Computed values

Formula & System & Method & Remark & Result \\
\hline
a-InGaZnO4 (cooling rate 270 K/ps) & O atom (bonded to 2 In and 2 Ga; 3.42 Å from the defect) at interstitial H (charge -1; as H on metal; nearest metals Zn at 1.6 Å, In at 1.8 Å, Zn at 3.0 Å, Ga at 3.2 Å and In at 3.3 Å) & LAK on r²SCAN geometries & such values missed their lab check; a learned potential made the glass; usually not the lowest form at this charge; includes a lasting rearrangement of the glass & ¹⁷O quadrupole coupling constant (C_Q) -2.89 MHz \\
amorphous In-Ga-Zn oxide (In:Ga:Zn = 3:1:1) & O atom (bonded to 2 In, 1 Ga and 1 Zn; 3.51 Å from the defect) at interstitial H (charge -1; as a hydroxyl; nearest metals Ga at 2.4 Å, Zn at 2.7 Å, Ga at 2.8 Å, Zn at 2.8 Å and Zn at 3.0 Å) & HSE06 on r²SCAN geometries & such values missed their lab check; a learned potential made the glass; it may ionize in a larger cell; metals trap two of the electrons, and in HSE06 such forms are almost never as stable as charge +1; includes a lasting rearrangement of the glass & ¹⁷O quadrupole coupling constant (C_Q) 1.27 MHz \\
amorphous mixed oxide of indium, gallium and zinc in the atomic proportions 2:1:3 & O atom (bonded to 2 In and 1 Ga; 3.99 Å from the defect) at an O vacancy (charge +2; the missing O was bonded to 1 In, 1 Ga and 2 Zn; nearest metals Zn at 2.1 Å, Zn at 2.1 Å, In at 2.4 Å, Ga at 2.6 Å and In at 3.0 Å) & LAK on r²SCAN geometries & such values missed their lab check; a learned potential made the glass & ¹⁷O quadrupole coupling constant (C_Q) 3.99 MHz \\
amorphous In-Zn oxide (In:Zn = 2:1) & O atom (bonded to 4 In; 2.44 Å from the defect) at an O vacancy holding two H (charge 0; as two H on metals; the missing O was bonded to 4 In; nearest metals In at 2.1 Å, In at 2.2 Å, In at 2.7 Å, In at 3.0 Å and In at 3.5 Å) & r²SCAN & such values missed their lab check; a learned potential made the glass; the structure isn't a minimum in HSE06 & ¹⁷O quadrupole coupling constant (C_Q) -2.20 MHz; η_Q 0.74 \\
amorphous In2O3 & O atom (bonded to 4 In at 2.17 to 2.22 Å), defect-free, quenched sample 4 & LAK on r²SCAN geometries & such values missed their lab check; a learned potential made the glass & ¹⁷O quadrupole coupling constant (C_Q) -1.97 MHz \\
amorphous gallium-zinc oxide (2:1 Ga:Zn) & O atom (bonded to 1 Ga and 2 Zn at 1.82 to 1.93 Å), undefected host, quenched structure no. 1 & r²SCAN & such values missed their lab check; a learned potential made the glass & ¹⁷O quadrupole coupling constant (C_Q) 4.82 MHz; η_Q 0.35 \\
amorphous mixed oxide of indium, gallium and zinc in the atomic proportions 1:1:2 & O atom (bonded to 1 In, 1 Ga and 2 Zn at 1.88 to 2.28 Å), undefected host, quenched structure no. 2 & r²SCAN with semicore states & such values missed their lab check; a learned potential made the glass & ¹⁷O quadrupole coupling constant (C_Q) -3.69 MHz \\
amorphous indium-zinc oxide (1:3 In:Zn) & O atom (bonded to 1 In and 3 Zn; 2.87 Å from the defect) at an O vacancy (charge +2; the missing O was bonded to 2 In and 2 Zn; nearest metals In at 2.1 Å, Zn at 2.6 Å, Zn at 2.6 Å, In at 2.7 Å and Zn at 3.2 Å) & LAK on r²SCAN geometries & such values missed their lab check; a learned potential made the glass; includes a lasting rearrangement of the glass; the sign means little, as η is near 1 & ¹⁷O quadrupole coupling constant (C_Q) -1.96 MHz \\
amorphous mixed oxide of indium, gallium and zinc in the atomic proportions 1:2:1 & O atom (bonded to 2 In and 1 Ga; 3.76 Å from the defect) at an O vacancy holding one H (charge +1; as H on metal; the missing O was bonded to 1 In, 1 Ga and 1 Zn; nearest metals Ga at 1.8 Å, In at 2.1 Å, Zn at 2.5 Å, Ga at 2.8 Å and Zn at 3.4 Å) & r²SCAN & such values missed their lab check; a learned potential made the glass & ¹⁷O quadrupole coupling constant (C_Q) 5.55 MHz; η_Q 0.07 \\
amorphous indium-zinc oxide (1:1 In:Zn) & O atom (bonded to 1 In and 3 Zn at 1.88 to 2.25 Å), undefected host, quenched structure no. 4 & r²SCAN with semicore states & such values missed their lab check; a learned potential made the glass & ¹⁷O quadrupole coupling constant (C_Q) -2.01 MHz \\
amorphous mixed oxide of indium, gallium and zinc in the atomic proportions 2:2:1 & O atom (bonded to 2 Ga and 1 Zn at 1.87 to 2.10 Å), undefected host, quenched structure no. 2 & r²SCAN & such values missed their lab check; a learned potential made the glass & ¹⁷O quadrupole coupling constant (C_Q) 5.01 MHz; η_Q 0.23 \\
amorphous mixed oxide of indium, gallium and zinc in the atomic proportions 1:1:4 & O atom (bonded to 1 Ga and 3 Zn; 3.62 Å from the defect) at interstitial H (charge +1; as a hydroxyl; nearest metals Zn at 2.3 Å, Zn at 2.4 Å, Zn at 2.4 Å, In at 2.5 Å and Zn at 2.6 Å) & HSE06 on r²SCAN geometries & such values missed their lab check; a learned potential made the glass; includes a lasting rearrangement of the glass & ¹⁷O quadrupole coupling constant (C_Q) -1.71 MHz \\
amorphous mixed oxide of indium, gallium and zinc in the atomic proportions 1:3:2 & O atom (bonded to 2 In and 1 Ga; 2.97 Å from the defect) at interstitial H (charge +1; as a hydroxyl; nearest metals Ga at 2.4 Å, Ga at 2.5 Å, Ga at 2.5 Å, Ga at 2.7 Å and In at 3.2 Å) & LAK on r²SCAN geometries & such values missed their lab check; a learned potential made the glass & ¹⁷O quadrupole coupling constant (C_Q) 4.69 MHz \\
amorphous mixed oxide of indium, gallium and zinc in the atomic proportions 5:1:6 & O atom (bonded to 4 Zn at 1.98 to 2.12 Å), undefected host, quenched structure no. 3 & LAK on r²SCAN geometries & such values missed their lab check; a learned potential made the glass & ¹⁷O quadrupole coupling constant (C_Q) 3.58 MHz \\
amorphous indium-gallium oxide (2:1 In:Ga) & O atom (bonded to 3 In at 2.10 to 2.12 Å), undefected host, quenched structure no. 1 & r²SCAN & such values missed their lab check; a learned potential made the glass & ¹⁷O quadrupole coupling constant (C_Q) 4.34 MHz; η_Q 0.30 \\
amorphous In-Ga-Zn oxide (In:Ga:Zn = 4:2:3) & O atom (bonded to 2 In and 2 Zn; 3.13 Å from the defect) at an O vacancy holding one H (charge +1; as H on metal; the missing O was bonded to 2 In and 1 Ga; nearest metals Ga at 1.7 Å, In at 2.2 Å, In at 2.3 Å, Zn at 2.7 Å and Zn at 3.5 Å) & r²SCAN & such values missed their lab check; a learned potential made the glass & ¹⁷O quadrupole coupling constant (C_Q) -2.06 MHz; η_Q 0.56 \\